Computed values

| compound | space group | case | functional | remark | result |
|---|---|---|---|---|---|
| zinc-blende AlAs | F-43m | Ge on As's site, charge -1 | r²SCAN | - | direction-independent on-site spring constant k of germanium 12.0 eV/Å² |
| wurtzite BeO | P63mc | Ge on the Be site (GeBe), uncharged | r²SCAN | - | on-site IFC of Ge (softest axis) 16.5 eV/Å²; Ge self-force constant in the principal direction of intermediate stiffness 16.5 eV/Å²; largest eigenvalue of the on-site force-constant matrix of Ge 18.1 eV/Å² |
| zinc blende GaAs | - | Ge on the Ga site (GeGa), net charge +1 e | HSE06 | - | direction-independent on-site spring constant k of germanium 12.0 eV/Å² |
| 3C-SiC | F-43m | Ge on the C site (GeC), uncharged | GGA-PBEsol | - | direction-independent on-site spring constant k of germanium 25.1 eV/Å² |
| rhombohedral ZnInGaO4 | R3m | Ge on the In site (GeIn), modeled as ordered, charge state q = +1 | GGA-PBEsol | its small supercell probably lowers the symmetry | on-site IFC of Ge (softest axis) 15.7 eV/Å²; Ge self-force constant in the principal direction of intermediate stiffness 21.5 eV/Å²; largest eigenvalue of the on-site force-constant matrix of Ge 21.7 eV/Å² |
| zinc blende GaSb | F-43m | Ge on the Sb site (GeSb), net charge -1 e | r²SCAN | - | direction-independent on-site spring constant k of germanium 10.3 eV/Å² |